DFT results

a free-standing (011) film of 4 cation layers cut from polar orthorhombic (Pca21) HfO2 (polar axis c, bare) was studied in r²SCAN+rVV10 (remark: not checked against measurements; it may have no barrier to the lower form; only metastable), where its mean bond length in cation layer 1 (counted from the polarization's positive face) equals 2.037 Å, its mean bond length in cation layer 2 (counted from the polarization's positive face) equals 2.109 Å, its mean bond length in cation layer 3 (counted from the polarization's positive face) equals 2.124 Å and its mean bond length in cation layer 4 (counted from the polarization's positive face) equals 2.075 Å.

Within r²SCAN with HSE06 band edges, Mo incorporated on the Ti sublattice in tetragonal PbTiO$_{3}$ is found to have a zero phonon line (hole capture at charge +1) of 1.71 eV, a relaxation energy (hole capture at charge +1) of 0.79 eV, a mean phonon energy (hole capture at charge +1) of 80 meV, a lower bound on the Huang Rhys factor (hole capture at charge +1) of 9.8, a classical barrier to nonradiative capture (hole capture at charge +1) of 0.27 eV and an emission width at 300 K (hole capture at charge +1) of 0.62 eV.

Within r2SCAN, Mo solute at the (11-23)[1-100] symmetrical tilt grain boundary in hcp Ru (on a Ru site at a distance of 1.7 Å from the grain boundary plane, 1 solute atom per 0.83 nm² of boundary) (remark: this method missed its lab check) is found to have a segregation energy from a substitutional site in bulk Ru (negative if bound) of -0.20 eV.

Within LAK on r²SCAN geometries, an O atom (bonded to 2 In, 1 Ga and 1 Zn; to 2 In and 1 Zn without the defect; 3.41 Å from the defect) at interstitial H (charge +1; as a hydroxyl; nearest metals Ga at 2.3 Å, Zn at 2.6 Å, In at 2.8 Å, In at 2.9 Å and In at 3.0 Å) in am-InGaZnO$_{4}$ (remark: such values missed their lab check; a learned potential made the glass; includes a lasting rearrangement of the glass) is found to have a quadrupole coupling C_Q of ¹⁷O of 2.15 MHz.

Within ωB97M-V//ωB97X-D3(BJ), the gas-phase reaction between WOCl$_{4}$ and CH$_{3}$ yielding WOCl$_{3}$ and CH$_{3}$Cl by abstraction (remark: this method missed its lab check on activation energies; strong spin-orbit coupling is left out) is found to have an activation enthalpy at 298 K (from separated reactants, doublet path) of 11.9 kJ/mol.

the gas-phase oxidative addition Pt(PF3)3 + Si2H6 → Pt(SiH3)2(PF3)3 was studied in PW6B95-D3(BJ)//ωB97X-D3(BJ) (remark: the same calculation in ωB97M-V missed its lab check on activation energies), where its activation enthalpy at 298 K (from separated reactants, singlet path) equals 9.6 kJ/mol.

Hf$_{0.5}$Zr$_{0.5}$O$_{2}$ (polar orthorhombic, Pca2_1) co-doped with Gd on 6.25% and Si on 3.12% of cation sites, with charge-compensating vacancies on 1.56% of the O sublattice (0 GPa, one Zr$_{15}$Hf$_{14}$Gd$_{2}$SiO$_{63}$ quasirandom supercell, spatially uniform +P to −P switching, tetragonal pathway) was studied in r2SCAN (remark: the same calculation in r2SCAN+rVV10 missed its lab check; real films switch at far lower fields), where its intrinsic coercive field from the path's steepest slope (forward) equals 7.1 MV/cm and its intrinsic coercive field from the path's steepest slope (backward) equals 5.6 MV/cm.

Within PBEsol + Boltzmann transport with a constant mean free path, LuNi$_{4}$As$_{2}$ in P4$_{2}$/mnm, No. 136 (r2SCAN-relaxed structure) (remark: not checked against measurements) is found to have a transverse orbital magnetoresistance Δρ/ρ (averaged over three axes, with field times mean free path at 100 T nm) of 3.3 %, a transverse orbital magnetoresistance Δρ/ρ (averaged over three axes, with field times mean free path at 1000 T nm) of 58 %, a longitudinal orbital magnetoresistance Δρ/ρ (averaged over three axes, with field times mean free path at 100 T nm) of 1.6 % and a longitudinal orbital magnetoresistance Δρ/ρ (averaged over three axes, with field times mean free path at 1000 T nm) of 22 %.

a Ge monovacancy in the vicinity of the Si$_{0.75}$Ge$_{0.25}$(001)/SiO$_{2}$ interface with Si$_{0.75}$Ge$_{0.25}$ epitaxially strained to Si (d$_{int}$ = 2.1 Å in Si$_{0.75}$Ge$_{0.25}$ (interface #1), 1NN shell: 1 Ge, 3 Si) was studied in HISS (remark: one site in one model; one charge is only metastable; not converged with the cell's size; the same calculation in HSE06 missed its lab check), where its transition level above valence band of Si0.75Ge0.25 (+2/+1) equals -0.32 eV.

Within r²SCAN+rVV10, freestanding 1T-SnS$_{2}$ monolayer with one Cu adatom (remark: not checked against measurements) is found to have a formation energy when neutral (from fcc Cu) of 0.93 eV.

Os3Sn7 in Im-3m (r2SCAN structure) was studied in HSE06, where its ballistic conductance per area (across the (001) plane) equals 0.313 ×10¹⁵ S/m², its ballistic conductance per area (across the (110) plane) equals 0.311 ×10¹⁵ S/m² and its ballistic conductance per area (across the (111) plane) equals 0.314 ×10¹⁵ S/m².

Within r²SCAN+rVV10, a freestanding (100) film of orthorhombic TiO$_{2}$ (brookite, space group Pbca) with a thickness of 2 cation layers (hkl relative to a 9.2 Å × 5.4 Å × 5.1 Å cell, unpassivated) (remark: not checked against measurements; the film left that phase as it relaxed, and what it became depends on the search) is found to have an excess energy per surface area (mean of both faces, relative to the crystal) of 1.002 J/m² and a magnitude of the difference between its faces' vacuum levels of 0.00 eV.